bare TiN(100) versus hydroxylated monoclinic ZrO2(-111), with 4.5 bridging OH per nm², initial uptake of tetrakis(dimethylamido)zirconium after the inhibitor (dimethylamino)trimethylsilane (100 Pa; a layer with a one-molecule gap in each cell wherever it stays), precursor at 10 Pa / transition-state theory on r2SCAN+rVV10 (no better than guessing on published processes) (remark: this method missed its lab check on sticking probabilities; first steps on ideal surfaces, not a film's selectivity; this approach missed its lab check on selectivity) / log10 of the uptake rate on TiN(100) over that on ZrO2 (150 °C) 3.1